Calculated properties

As_Al near the Al<sub>2</sub>O<sub>3</sub>/cation-terminated In<sub>0.5</sub>Ga<sub>0.5</sub>As(001) interface, 2.1 Å into the amorphous Al2O3 from interface 1, the upper cation-terminated (001) face of In0.5Ga0.5As against Al2O3, at a site bonded to 6 O by TASK (remark: one site in one model; one charge is only metastable; includes a wider rearrangement of the stack; not converged with the cell's size; the same calculation in HSE06 missed its lab check) => +2/0 CTL relative to the In<sub>0.5</sub>Ga<sub>0.5</sub>As VBM -0.34 eV, +1/0 CTL relative to the In<sub>0.5</sub>Ga<sub>0.5</sub>As VBM -1.36 eV